Relaxed structures from a DFT study of these cases:
- P on Si's site with added H near the interface of nitrided SiO2 on 4H-SiC(11-20)
- P on Si's site near the interface of nitrided SiO2 on 4H-SiC(11-20)

They can include metastable forms and reference structures, such as a clean host or a free molecule. Learned potentials proposed many of the starting structures, and made any amorphous part.

A periodic cell (C68H5N12O60PSi106), relaxed in r2SCAN:
252
Lattice="10.6618 0 0 0 10.0772 0 0.2082 1.0451 27.3764" pbc="T T T"
Si 2.633 0.171 0.598
C 2.722 2.132 0.561
Si 0.946 2.882 0.635
Si 8.014 0.401 0.728
Si 9.948 5.387 0.683
Si 6.195 7.817 0.713
C 6.301 9.69 0.703
Si 6.266 2.854 0.783
Si 4.586 5.287 0.778
Si 0.933 7.843 0.771
N 1.003 9.606 0.85
N 7.852 2.152 0.909
N 0.874 4.645 0.852
N 6.21 4.607 0.899
N 4.621 7.039 0.907
N 10.007 7.138 0.9
C 0.039 2.129 2.132
C 8.932 4.669 2.125
C 3.616 9.66 2.128
Si 0.073 0.24 2.171
Si 5.374 0.264 2.201
C 5.345 2.148 2.246
Si 3.58 2.746 2.202
Si 8.91 2.778 2.176
C 3.58 4.643 2.22
Si 1.817 5.274 2.203
Si 7.162 5.286 2.2
C 1.872 7.155 2.22
C 7.202 7.173 2.156
Si 3.643 7.754 2.209
Si 8.977 7.8 2.183
C 8.96 9.701 2.158
Si 2.717 0.22 3.711
Si 8.067 0.249 3.736
C 2.692 2.119 3.727
Si 0.916 2.753 3.722
C 0.932 4.646 3.748
Si 9.819 5.284 3.728
Si 6.295 7.8 3.738
C 0.936 9.688 3.74
C 6.284 9.692 3.73
C 8.062 2.152 3.751
Si 6.269 2.768 3.764
C 6.283 4.662 3.761
Si 4.492 5.275 3.763
C 4.514 7.176 3.767
C 9.827 7.185 3.752
Si 0.954 7.795 3.755
Si 0.058 0.24 5.282
Si 5.392 0.24 5.273
C 0.048 2.134 5.275
C 5.379 2.136 5.29
Si 3.598 2.752 5.275
Si 8.936 2.763 5.29
C 3.601 4.642 5.291
C 8.936 4.652 5.275
Si 1.823 5.274 5.285
Si 7.161 5.285 5.294
C 1.838 7.171 5.288
C 7.171 7.179 5.285
Si 3.617 7.798 5.291
Si 8.946 7.801 5.289
C 3.612 9.687 5.264
C 8.943 9.69 5.279
C 2.714 2.134 6.82
C 8.046 2.138 6.829
Si 0.938 2.757 6.817
Si 6.268 2.764 6.826
C 0.938 4.646 6.824
C 6.272 4.653 6.832
Si 4.494 5.277 6.827
Si 9.826 5.281 6.819
C 4.5 7.174 6.829
C 9.831 7.175 6.826
Si 0.946 7.797 6.822
Si 6.277 7.8 6.828
C 0.945 9.686 6.826
C 6.275 9.688 6.813
Si 2.72 10.317 6.813
Si 8.053 10.321 6.819
Si 5.387 10.321 8.347
C 5.38 2.14 8.357
C 10.712 2.132 8.357
Si 3.603 2.759 8.364
Si 8.935 2.759 8.368
C 3.603 4.648 8.362
C 8.936 4.647 8.36
Si 1.826 5.278 8.359
Si 7.162 5.285 8.369
C 1.833 7.173 8.353
C 7.167 7.178 8.371
Si 3.612 7.799 8.362
Si 8.941 7.797 8.363
C 3.609 9.689 8.357
C 8.943 9.687 8.359
Si 10.719 10.316 8.369
C 2.709 2.132 9.911
C 8.042 2.136 9.911
Si 0.93 2.752 9.901
Si 6.268 2.769 9.893
C 0.935 4.642 9.895
C 6.275 4.66 9.908
Si 4.5 5.281 9.894
Si 9.817 5.275 9.903
C 4.51 7.177 9.894
C 9.823 7.17 9.9
Si 0.946 7.792 9.89
Si 6.284 7.803 9.928
C 0.947 9.681 9.919
C 6.279 9.69 9.874
Si 2.723 10.313 9.905
Si 8.056 10.318 9.898
C 5.382 2.142 11.419
C 10.701 2.127 11.438
C 3.621 4.649 11.429
Si 1.836 5.261 11.423
C 1.859 7.169 11.4
Si 3.634 7.794 11.425
Si 8.936 7.796 11.444
C 8.945 9.689 11.438
Si 5.401 10.321 11.393
Si 8.916 2.748 11.462
Si 3.592 2.759 11.452
C 8.916 4.644 11.45
Si 7.142 5.316 11.458
C 7.127 7.22 11.513
C 3.617 9.69 11.452
Si 10.72 10.305 11.471
C 9.92 7.159 12.938
C 6.299 9.706 12.934
C 2.667 2.139 13.035
C 8.018 2.114 13.043
Si 0.894 2.713 13.004
Si 6.248 2.763 12.973
C 0.938 4.616 12.97
C 6.265 4.643 13.014
Si 4.486 5.271 12.987
Si 9.855 5.274 12.952
C 4.539 7.158 12.996
Si 1.011 7.783 12.95
Si 2.713 10.333 13.003
Si 8.086 10.29 13.001
C 0.96 9.669 13.069
P 6.205 7.881 13.262
N 5.216 2.153 14.248
N 7.423 7.05 14.204
N 2.013 7.099 14.218
N 10.583 1.986 14.319
N 3.496 4.624 14.305
N 9.02 9.556 14.338
Si 7.268 5.322 14.448
Si 1.887 5.367 14.401
Si 8.994 7.793 14.412
Si 5.354 10.473 14.386
Si 9.003 2.742 14.539
Si 3.639 2.874 14.466
C 9.022 4.638 14.546
Si 3.584 7.816 14.492
C 3.654 9.688 14.485
H 5.728 8.256 14.583
Si 10.611 10.314 14.559
H 3.138 10.044 15.387
O 6.398 10.245 15.591
O 0.936 5.139 15.726
O 9.671 7.091 15.737
H 8.427 2.25 15.809
O 6.474 4.911 15.796
Si 9.997 5.479 15.916
O 4.058 7.262 15.944
O 3.146 2.519 15.997
O 0.446 9.885 16.08
O 4.163 4.674 17.12
Si 5.746 5.039 17.215
Si 6.394 10.024 17.163
Si 3.337 3.318 17.414
O 9.554 5.048 17.412
Si 4.618 7.578 17.422
O 5.119 9.11 17.541
O 7.759 9.318 17.593
O 5.845 6.565 17.727
Si 0.535 9.962 17.715
O 6.405 1.385 17.849
O 0.407 1.436 18.123
O 1.902 3.578 18.082
O 6.411 3.995 18.247
O 1.956 9.409 18.26
O 4.218 2.511 18.521
O 3.457 7.326 18.515
O 10.073 9.147 18.568
Si 5.825 2.572 18.742
Si 0.951 2.656 19.014
Si 9.885 5.02 18.994
Si 8.52 9.282 19.013
O 0.445 6.043 19.323
O 10.328 3.532 19.449
Si 2.753 8.511 19.355
O 7.888 8.023 19.805
O 8.626 5.492 19.908
O 8.261 10.594 19.942
O 3.944 9.345 20.057
O 1.821 2.147 20.274
O 6.307 2.358 20.255
O 1.791 7.918 20.516
Si 0.667 6.79 20.749
Si 8.438 6.863 20.774
Si 7.21 1.215 20.969
O 9.905 7.403 21.234
Si 4.563 9.789 21.48
O 6.147 10.157 21.459
Si 2.349 1.833 21.754
O 3.746 1.044 21.863
O 1.044 5.713 21.905
O 7.469 6.623 22.035
O 8.07 1.96 22.127
O 1.172 0.971 22.472
O 4.309 8.582 22.526
O 2.636 3.172 22.625
O 9.692 4.115 22.648
O 7.01 4.216 22.942
Si 8.335 3.277 23.042
Si 0.187 5.158 23.169
Si 6.843 5.794 23.294
O 5.306 6.306 23.552
Si 4.942 7.883 23.836
O 10.178 6.369 23.974
O 6.394 8.535 24.054
Si 1.021 10.842 24.069
Si 2.315 3.393 24.196
O 1.208 4.551 24.256
O 10.133 10.716 24.438
O 1.911 9.587 24.521
O 8.592 2.791 24.574
O 7.69 5.985 24.671
O 1.645 2.06 24.819
O 7.559 10.528 25.017
O 3.606 3.741 25.086
Si 9.097 6.663 25.117
O 4.008 8.223 25.128
O 8.886 8.262 25.05
Si 8.896 1.334 25.196
Si 7.43 8.938 25.198
Si 2.851 9.172 25.768
Si 4.044 3.993 26.618
O 9.536 6.125 26.58
O 6.903 8.4 26.623
O 3.394 10.491 26.613
O 9.172 1.316 26.783
O 5.597 3.475 26.83
H 0.41 3.616 26.778
O 4.112 5.622 26.843
O 1.888 8.368 26.793
H 5.97 11.082 27.188

A periodic cell (C68H5N12O60PSi106), relaxed in r2SCAN:
252
Lattice="10.6618 0 0 0 10.0772 0 0.2082 1.0451 27.3764" pbc="T T T"
Si 2.628 0.176 0.589
C 2.718 2.137 0.551
Si 0.942 2.888 0.627
Si 8.009 0.408 0.718
Si 9.944 5.393 0.675
Si 6.191 7.824 0.702
C 6.296 9.697 0.69
Si 6.262 2.862 0.773
N 0.869 4.651 0.844
Si 4.581 5.294 0.768
Si 0.927 7.848 0.764
N 0.997 9.612 0.839
N 7.848 2.159 0.899
N 6.206 4.614 0.888
N 4.616 7.046 0.894
N 10.001 7.143 0.89
C 0.035 2.136 2.123
C 8.927 4.676 2.117
C 7.197 7.18 2.143
C 3.611 9.668 2.117
C 8.955 9.709 2.148
Si 0.068 0.247 2.161
Si 5.368 0.272 2.188
C 5.341 2.156 2.235
Si 3.576 2.753 2.192
Si 8.905 2.786 2.168
C 3.576 4.65 2.209
Si 1.812 5.281 2.195
Si 7.157 5.293 2.19
C 1.866 7.162 2.212
Si 3.638 7.762 2.197
Si 8.971 7.807 2.173
Si 2.711 0.228 3.7
Si 8.062 0.258 3.726
C 2.687 2.128 3.716
C 8.057 2.161 3.742
Si 0.911 2.762 3.713
C 0.927 4.654 3.739
Si 9.814 5.293 3.72
C 9.821 7.194 3.742
Si 0.948 7.803 3.746
Si 6.29 7.809 3.723
C 0.93 9.696 3.73
C 6.278 9.701 3.716
Si 6.264 2.777 3.754
C 6.278 4.671 3.751
Si 4.487 5.284 3.752
C 4.509 7.185 3.753
Si 0.052 0.25 5.273
Si 5.386 0.25 5.259
C 0.043 2.144 5.266
C 5.375 2.146 5.279
Si 3.593 2.761 5.265
Si 8.931 2.772 5.282
C 3.597 4.651 5.28
C 8.931 4.662 5.267
Si 1.819 5.283 5.276
Si 7.157 5.296 5.283
C 1.831 7.181 5.279
C 7.165 7.189 5.265
Si 3.611 7.807 5.277
Si 8.939 7.811 5.279
C 3.606 9.696 5.252
C 8.937 9.7 5.27
C 2.709 2.142 6.808
C 8.042 2.149 6.823
Si 0.934 2.767 6.808
Si 6.264 2.776 6.815
C 0.934 4.656 6.815
C 6.269 4.664 6.822
Si 4.489 5.288 6.816
Si 9.822 5.292 6.811
C 4.493 7.185 6.811
C 9.823 7.186 6.817
Si 0.937 7.807 6.812
Si 6.27 7.811 6.804
C 0.939 9.696 6.816
C 6.269 9.7 6.796
Si 2.715 10.327 6.802
Si 8.047 10.331 6.811
C 5.376 2.156 8.346
C 3.6 4.654 8.35
Si 1.824 5.288 8.35
C 1.822 7.183 8.343
C 7.155 7.193 8.338
Si 3.599 7.807 8.343
C 3.603 9.701 8.347
Si 5.384 10.34 8.328
C 10.709 2.144 8.351
Si 3.598 2.771 8.35
Si 8.933 2.771 8.362
C 8.934 4.66 8.354
Si 7.159 5.303 8.356
Si 8.928 7.809 8.353
C 8.94 9.698 8.352
Si 10.713 10.327 8.359
C 6.286 9.722 9.845
C 8.046 2.148 9.91
C 2.709 2.153 9.9
Si 0.931 2.765 9.894
Si 6.265 2.78 9.885
C 0.938 4.653 9.891
C 6.278 4.67 9.901
Si 4.495 5.288 9.881
Si 9.822 5.283 9.896
C 4.487 7.17 9.863
C 9.817 7.179 9.894
Si 0.941 7.803 9.883
Si 6.248 7.836 9.883
C 0.936 9.693 9.909
Si 2.707 10.336 9.892
Si 8.055 10.332 9.89
C 10.712 2.132 11.438
C 5.381 2.17 11.411
Si 3.599 2.78 11.443
C 8.932 4.642 11.449
C 3.629 4.672 11.432
Si 1.841 5.286 11.417
C 1.842 7.189 11.396
C 7.195 7.178 11.415
Si 3.648 7.839 11.408
Si 8.975 7.808 11.449
C 3.581 9.734 11.438
C 8.941 9.693 11.448
Si 5.381 10.327 11.373
Si 8.927 2.746 11.461
Si 7.158 5.28 11.455
Si 10.723 10.311 11.471
P 5.944 8.07 12.357
C 6.303 9.748 12.938
C 8.032 2.117 13.049
C 2.679 2.153 13.034
Si 0.905 2.726 13.002
Si 6.262 2.767 12.972
C 0.949 4.629 12.967
C 6.297 4.67 13.039
Si 4.511 5.284 12.995
Si 9.86 5.277 12.959
C 4.528 7.169 13.009
C 9.889 7.164 12.973
Si 1.011 7.784 12.962
Si 2.703 10.349 12.986
Si 8.098 10.283 13.03
C 0.958 9.674 13.076
N 2.043 7.09 14.226
N 10.6 2 14.322
N 5.242 2.13 14.26
N 3.526 4.62 14.308
Si 1.917 5.353 14.398
N 9.04 9.569 14.377
Si 5.345 10.453 14.374
Si 9.02 2.754 14.542
Si 3.658 2.868 14.463
Si 7.284 5.326 14.527
Si 3.598 7.829 14.48
Si 9.039 7.804 14.506
C 3.65 9.69 14.464
C 9.045 4.653 14.561
N 7.472 7.061 14.587
Si 10.628 10.33 14.567
H 6.743 7.571 15.072
H 3.146 10.046 15.374
O 6.327 10.029 15.582
O 0.993 5.085 15.732
H 8.443 2.256 15.81
O 6.444 4.821 15.819
O 9.889 7.118 15.753
Si 10.068 5.485 15.923
O 4.233 7.348 15.901
O 3.155 2.514 15.99
O 0.479 9.9 16.083
O 4.144 4.674 17.149
Si 5.734 5.013 17.24
Si 6.404 10.003 17.17
Si 3.329 3.304 17.412
O 9.579 5.044 17.404
Si 4.656 7.584 17.444
O 7.795 9.334 17.579
O 6.417 1.416 17.736
O 5.862 6.543 17.738
O 5.166 9.1 17.673
Si 0.549 9.954 17.716
O 0.388 1.42 18.141
O 1.896 3.553 18.082
O 6.392 3.987 18.291
O 1.974 9.419 18.267
O 4.215 2.47 18.497
O 3.44 7.316 18.469
O 10.095 9.118 18.563
Si 5.821 2.537 18.713
Si 0.947 2.639 19.022
Si 9.891 5.006 18.989
Si 8.543 9.26 19.005
O 0.451 6.026 19.32
Si 2.756 8.493 19.347
O 10.326 3.519 19.453
O 7.894 7.998 19.776
O 8.627 5.474 19.898
O 8.273 10.561 19.943
O 3.951 9.299 20.07
O 6.292 2.273 20.217
O 1.826 2.135 20.276
O 1.793 7.897 20.504
Si 0.667 6.774 20.744
Si 8.436 6.846 20.761
Si 7.212 1.171 20.966
O 9.902 7.389 21.224
Si 4.567 9.761 21.486
O 6.157 10.113 21.47
O 3.758 1.028 21.848
Si 2.36 1.817 21.752
O 1.044 5.7 21.901
O 7.462 6.612 22.02
O 8.059 1.949 22.11
O 1.183 0.956 22.469
O 4.297 8.566 22.54
O 2.65 3.156 22.621
O 9.685 4.106 22.63
O 7.005 4.206 22.925
Si 8.33 3.267 23.025
Si 0.182 5.142 23.16
Si 6.84 5.783 23.283
O 5.304 6.292 23.55
Si 4.939 7.868 23.844
O 10.179 6.355 23.966
O 6.392 8.521 24.05
Si 1.029 10.829 24.067
Si 2.318 3.381 24.19
O 1.2 4.527 24.244
O 10.14 10.71 24.433
O 1.917 9.573 24.516
O 8.591 2.781 24.555
O 7.691 5.972 24.658
O 1.657 2.045 24.816
O 8.886 8.252 25.035
O 7.563 10.519 24.997
O 3.605 3.745 25.078
Si 9.096 6.653 25.107
O 4.011 8.21 25.138
Si 8.898 1.328 25.185
Si 7.432 8.931 25.189
Si 2.853 9.165 25.769
Si 4.041 3.998 26.611
O 9.532 6.123 26.573
O 6.907 8.402 26.615
O 3.391 10.489 26.607
O 9.165 1.318 26.771
O 5.594 3.481 26.82
H 0.406 3.622 26.769
O 4.109 5.627 26.833
O 1.883 8.367 26.79
H 5.966 11.089 27.175

A periodic cell (C68H5N12O60PSi106, charge +1, net moment 1 μB), relaxed in r2SCAN:
252
Lattice="10.6618 0 0 0 10.0772 0 0.2082 1.0451 27.3764" pbc="T T T"
C 2.718 2.142 0.549
Si 2.627 0.179 0.582
Si 0.943 2.893 0.621
Si 8.008 0.413 0.712
Si 9.943 5.397 0.669
Si 6.191 7.829 0.698
C 6.295 9.702 0.689
Si 6.263 2.867 0.77
N 0.868 4.655 0.844
Si 4.581 5.299 0.763
Si 0.926 7.853 0.761
N 0.997 9.616 0.84
N 7.847 2.163 0.9
N 6.205 4.62 0.889
N 4.616 7.051 0.897
N 10 7.148 0.892
C 0.035 2.142 2.122
C 8.926 4.682 2.117
C 7.195 7.186 2.146
C 3.61 9.673 2.117
C 8.954 9.715 2.147
Si 0.067 0.253 2.156
Si 5.367 0.278 2.184
C 5.341 2.161 2.235
Si 3.575 2.758 2.187
Si 8.905 2.791 2.163
C 3.575 4.656 2.209
Si 1.812 5.287 2.19
Si 7.157 5.299 2.186
C 1.865 7.168 2.213
Si 3.636 7.767 2.194
Si 8.97 7.813 2.169
Si 2.71 0.235 3.694
Si 8.061 0.264 3.72
C 2.686 2.134 3.717
C 8.056 2.166 3.742
Si 0.911 2.768 3.707
Si 6.264 2.783 3.749
C 0.926 4.66 3.74
Si 4.486 5.29 3.747
Si 9.813 5.299 3.714
C 9.82 7.199 3.744
Si 0.947 7.81 3.741
Si 6.288 7.815 3.719
C 0.929 9.702 3.73
C 6.278 9.707 3.718
C 6.276 4.677 3.752
C 4.508 7.191 3.756
Si 0.051 0.257 5.267
Si 5.385 0.257 5.254
C 0.042 2.15 5.267
C 5.374 2.152 5.281
Si 3.592 2.768 5.259
Si 8.931 2.778 5.276
C 3.596 4.658 5.281
C 8.931 4.668 5.268
Si 1.817 5.29 5.271
Si 7.156 5.301 5.279
C 1.83 7.187 5.281
C 7.164 7.195 5.271
Si 3.608 7.814 5.273
Si 8.939 7.817 5.274
C 3.604 9.703 5.253
C 8.936 9.706 5.271
Si 2.712 0.259 6.794
Si 8.046 0.261 6.805
C 2.709 2.152 6.811
C 8.041 2.155 6.824
Si 0.932 2.775 6.802
Si 6.264 2.781 6.81
C 0.933 4.663 6.817
C 6.267 4.67 6.825
Si 4.488 5.295 6.81
Si 9.822 5.297 6.806
C 4.491 7.192 6.817
C 9.823 7.192 6.82
Si 0.937 7.815 6.806
Si 6.267 7.819 6.797
C 0.937 9.704 6.818
C 6.268 9.706 6.802
Si 3.597 2.78 8.348
Si 1.821 5.295 8.345
C 1.821 7.191 8.348
C 7.159 7.195 8.345
Si 3.597 7.821 8.339
Si 8.933 7.817 8.347
C 3.599 9.71 8.346
Si 5.378 10.345 8.325
C 5.375 2.162 8.351
C 10.707 2.151 8.352
Si 8.932 2.775 8.356
C 3.6 4.668 8.355
C 8.932 4.664 8.357
Si 7.16 5.301 8.351
C 8.934 9.704 8.356
Si 10.71 10.336 8.354
C 2.707 2.159 9.904
C 8.04 2.153 9.91
Si 0.926 2.77 9.89
Si 6.266 2.791 9.878
C 0.934 4.659 9.891
C 6.275 4.683 9.905
Si 4.494 5.301 9.88
Si 9.817 5.286 9.893
C 4.494 7.2 9.884
C 9.807 7.184 9.899
Si 0.93 7.812 9.874
Si 6.258 7.833 9.852
C 0.935 9.701 9.912
C 6.27 9.714 9.865
Si 2.708 10.342 9.883
Si 8.051 10.337 9.89
C 10.704 2.141 11.438
C 5.382 2.186 11.416
Si 3.59 2.79 11.442
C 3.628 4.685 11.43
Si 1.833 5.281 11.415
C 1.823 7.188 11.398
C 7.14 7.221 11.44
Si 3.589 7.833 11.391
Si 8.965 7.821 11.444
C 3.599 9.723 11.433
C 8.937 9.7 11.447
Si 5.372 10.373 11.361
Si 8.919 2.75 11.46
C 8.923 4.654 11.453
Si 7.151 5.289 11.454
Si 10.719 10.321 11.467
P 6.185 7.913 12.807
C 6.267 9.717 12.898
C 2.677 2.159 13.028
Si 0.902 2.728 13.001
Si 6.263 2.776 12.982
C 0.948 4.633 12.968
Si 4.508 5.297 12.985
Si 9.857 5.271 12.964
C 4.534 7.218 12.953
C 9.869 7.162 12.975
Si 0.997 7.79 12.963
Si 8.093 10.284 13.023
Si 2.703 10.353 12.985
C 8.025 2.115 13.055
C 6.301 4.686 13.05
C 0.955 9.677 13.069
N 2.041 7.095 14.212
N 10.604 1.994 14.319
N 5.236 2.134 14.253
N 3.532 4.636 14.297
Si 1.92 5.357 14.396
N 9.036 9.563 14.373
Si 5.336 10.459 14.37
Si 3.655 2.878 14.462
Si 3.587 7.844 14.468
Si 9.077 7.805 14.53
C 3.643 9.7 14.467
Si 9.028 2.739 14.552
C 9.062 4.635 14.57
Si 7.304 5.272 14.564
Si 10.633 10.33 14.571
N 7.504 7.027 14.695
H 6.898 7.449 15.393
H 3.133 10.054 15.374
O 6.354 10.042 15.547
O 1.01 5.081 15.733
H 8.45 2.24 15.817
O 6.451 4.776 15.838
O 9.927 7.112 15.76
Si 10.086 5.472 15.94
O 4.252 7.327 15.855
O 3.144 2.528 15.979
O 0.481 9.89 16.075
O 4.136 4.673 17.145
Si 6.404 10.013 17.146
Si 5.725 5.001 17.256
Si 3.317 3.304 17.416
O 9.577 5.034 17.405
Si 4.651 7.583 17.41
O 5.15 9.107 17.606
O 7.782 9.326 17.565
O 6.406 1.427 17.706
O 5.867 6.549 17.695
Si 0.548 9.95 17.719
O 0.385 1.418 18.125
O 1.882 3.551 18.077
O 6.373 3.987 18.317
O 1.975 9.419 18.264
O 3.43 7.314 18.421
O 4.204 2.46 18.485
O 10.085 9.11 18.542
Si 5.809 2.525 18.716
Si 0.938 2.631 19.023
Si 9.885 4.996 19
Si 8.534 9.251 18.997
O 0.448 6.014 19.314
Si 2.763 8.48 19.334
O 10.313 3.505 19.449
O 7.888 7.985 19.759
O 8.619 5.469 19.895
O 8.265 10.554 19.927
O 3.98 9.258 20.05
O 6.277 2.243 20.211
O 1.819 2.125 20.27
O 1.799 7.881 20.485
Si 0.667 6.767 20.738
Si 8.433 6.843 20.76
Si 7.209 1.154 20.967
O 9.902 7.391 21.207
Si 4.572 9.737 21.476
O 6.162 10.09 21.469
Si 2.361 1.803 21.746
O 3.755 1.005 21.809
O 1.04 5.694 21.893
O 7.462 6.613 22.019
O 8.058 1.942 22.099
O 1.185 0.945 22.466
O 4.292 8.554 22.538
O 2.664 3.138 22.615
O 9.685 4.098 22.619
O 7.006 4.203 22.913
Si 8.329 3.261 23.017
Si 0.181 5.132 23.154
Si 6.839 5.777 23.281
O 5.304 6.285 23.55
Si 4.937 7.859 23.845
O 10.179 6.345 23.962
O 6.389 8.516 24.051
Si 1.03 10.823 24.064
Si 2.324 3.372 24.182
O 1.204 4.516 24.23
O 10.141 10.707 24.433
O 8.589 2.777 24.547
O 1.916 9.566 24.515
O 7.691 5.963 24.655
O 1.662 2.038 24.812
O 8.884 8.246 25.029
O 7.564 10.515 24.998
O 3.607 3.743 25.075
Si 9.095 6.647 25.101
O 4.012 8.205 25.141
Si 8.897 1.325 25.179
Si 7.432 8.926 25.185
Si 2.854 9.162 25.766
Si 4.042 4.002 26.605
O 9.531 6.123 26.572
O 6.912 8.402 26.618
O 3.391 10.488 26.608
O 9.165 1.324 26.769
O 5.594 3.484 26.82
H 0.404 3.626 26.766
O 4.108 5.63 26.833
O 1.884 8.367 26.793
H 5.965 11.093 27.174
